{"compound": "zinc-blende scandium nitride", "space_group": "#216", "system": "neutral N monovacancy, 32 atoms per supercell", "observed": "undoped ScN (Fm-3m): band gap = 0.9 eV", "method": "DFT-HSE06", "calculated widest band gap in the vicinity of the Fermi level [eV]": 1.810, "calculated energy of the lowest unoccupied state relative to the highest occupied state [eV]": 0.000, "total spin magnetic moment of the cell [μ_B]": 1, "maximum site-projected spin moment [μ_B]": 0.045}